First-principles data

α-cristobalite SiO2(101) with 4.9 single silanols per nm², band of the Si-O stretch of O bonded to Ru and Si (one mode per cell) at the reacting site after the step O-Ru(C5H5)* + H2O + H2O → O-Ru(OH)* + CpH + H2O (earlier: RuCp2 binds at O-H and loses Cp as CpH), 1.6 nm² cell by rev-vdW-DF2 (remark: the product may have lower forms) -> bond length averaged over the stretching bonds 1.611 Å